* hexagonal Mg₃NiPd₂Ga₃ [P6̄2m]: r²SCAN-L ΔEf -0.46 eV/atom
* tetragonal PrCu₂Ge₂ [I4/mmm]: DFT (PBEsol) ΔEf -0.53 eV/atom
* BaSn2Te3 [P-3m1]: mBEEF (remark: doubtful: it includes the strain energy of another functional's geometry) ΔEf -0.76 eV/atom
* tetragonal Mn₂Ni₂PdCu [I4/mmm]: MACE-MPA-0 (machine-learned potential) ΔEf -0.05 eV/atom
* tetragonal SrAgAl₆ [P4/mmm]: r²SCAN+SOC ΔEf -0.18 eV/atom
* triclinic ordered Al₀.₁In₀.₃Ga₀.₆P [P1]: r2SCAN meta-GGA ΔEf -0.48 eV/atom
* orthorhombic Co₅Cu₂ [Immm]: SevenNet-0 (machine-learned potential) ΔEf 0.10 eV/atom
* MgPbSSe [P-6m2]: SevenNet-0 (machine-learned potential) ΔEf -0.84 eV/atom